Calculated properties

H<sub>2</sub>PdPrSn (P6<sub>3</sub>/mmc), neutral missing Pr atom, Pr-rich conditions | DFT-r2SCAN | formation enthalpy: 4.44 eV